DFT results

With BEEF-vdW, we obtain for cubic Hf-Co-Pt compound Hf12Co3Pt [Fm-3] an E_form of -0.1 eV per atom.
Calculations on the (10-10) face of trigonal Zn6S5Se [P31m] (t_film = 11.4 Å) with HSE06 hybrid DFT yield a calculated bandgap of 3.5 eV.
Calculations on V2CS2 [P-3m1] with r2SCAN+D3(BJ) yield an electronic DOS in a window of about ±0.2 eV centered on the Fermi energy of 0.313 states/eV per atom.
With DFT (PBEsol), we obtain for a (001)-cut slab of Fe-Ir-Ni compound Fe2Ir5Ni2 (roughly 11 angstroms thick, using the ordered phase's crystallographic axes) (remark: not the ground state) an electronic DOS in a window of about ±0.2 eV centered on the Fermi energy of 1.226 states/eV per atom, a spin polarization ratio near the Fermi energy of -0.32 % and a maximum local spin moment of 2.870 μB.